Simulation summary

Q: What does r2SCAN give for Rh2LaP2 (space group P4/nmm, tetragonal)?
A: The Drude plasma frequency in the a direction is 3.7 eV and the c-axis plasma frequency is 2.1 eV.

Q: What does r2SCAN with spin–orbit coupling give for electrons in Ba2InSbO6 (space group Fm-3m)?
A: The 300 K Seebeck coefficient when doped to 1e+18 carriers per cubic centimeter is -296 μV/K, the 300 K Seebeck coefficient when doped to 1e+19 carriers per cubic centimeter is -122 μV/K and the 300 K Seebeck coefficient when doped to 1e+20 carriers per cubic centimeter is -32 μV/K.

Q: What does r2SCAN+rVV10 give for SnAg2Te3 (space group Cmc2_1, orthorhombic) (at 300 K)?
A: The median free path of the heat carriers is 18 nm, the median heat-carrier speed is 1.3 km s⁻¹ and the median heat-carrier lifetime is 11 ps.

Q: What does r2SCAN+U give for Ce2O3 (space group P-3m1)?
A: The averaged Ce self-IFC is 195 N/m and the averaged O self-IFC is 116 N/m.

Task: estimate the r2SCAN result for NiBaGe (space group Pnma, orthorhombic).
Answer: Ba RMS displacement per axis at 298 K 0.119 Å, Ni RMS displacement per axis at 298 K 0.102 Å and Ge RMS displacement per axis at 298 K 0.108 Å

Task: estimate the r2SCAN with spin–orbit coupling result for alpha-GeS.
Answer: σ_a/τ (undoped, 600 K) 4.7e-05 ×10¹⁸ per Ω m s, σ_a/τ (undoped, 900 K) 0.0064 ×10¹⁸ per Ω m s, σ_bb/τ at zero doping and T = 600 K 1.4e-05 ×10¹⁸ per Ω m s, σ_bb/τ at zero doping and T = 900 K 0.0024 ×10¹⁸ per Ω m s, intrinsic σ/τ along c at 600 K 1.9e-05 ×10¹⁸ per Ω m s and intrinsic σ/τ along c at 900 K 0.0032 ×10¹⁸ per Ω m s

Task: estimate the r2SCAN with spin–orbit coupling result for beta-MoSi2 (space group P6_222, hexagonal) (remark: The undoped crystal's own electrons and holes change the coefficient by 10 μV/K or more up to 10¹⁹ per cm³ at 300 K, up to 10²⁰ at 600 K and up to 10²⁰ at 900 K, and the second set's often at heavier doping and lower temperature too. Those values hang on the gap, and on giving electrons and holes the same relaxation time. HSE06 gives these bands a gap of 0.54 eV).
Answer: σ_a/τ (undoped, 300 K) 0.15 ×10¹⁸ per Ω m s, σ_a/τ (undoped, 600 K) 1.7 ×10¹⁸ per Ω m s, σ_a/τ (undoped, 900 K) 4.6 ×10¹⁸ per Ω m s, intrinsic σ/τ along c at room temperature 0.14 ×10¹⁸ per Ω m s, intrinsic σ/τ along c at 600 K 1.6 ×10¹⁸ per Ω m s and intrinsic σ/τ along c at 900 K 4.7 ×10¹⁸ per Ω m s

Task: estimate the r2SCAN with spin–orbit coupling result for SnCdCu2Te3Se (space group Cm, monoclinic) (remark: The undoped crystal's own electrons and holes change the coefficient by 10 μV/K or more up to 10¹⁹ per cm³ at 300 K, up to 10²⁰ at 600 K and up to 10²⁰ at 900 K, and the second set's often at heavier doping and lower temperature too. Those values, of which some even have their sign reversed, hang on the gap, and on giving electrons and holes the same relaxation time. r2SCAN usually makes a gap too narrow. HSE06 gives these bands a gap of 0.51 eV).
Answer: intrinsic S(300 K) along the σ_max axis -40 μV/K, intrinsic S(600 K) along the σ_max axis -48 μV/K, intrinsic S(900 K) along the σ_max axis -42 μV/K, thermopower S at room temperature (undoped, direction of second-highest electrical conductivity) -39 μV/K, thermopower S at 600 K (undoped, direction of second-highest electrical conductivity) -35 μV/K and thermopower S at 900 K (undoped, direction of second-highest electrical conductivity) -22 μV/K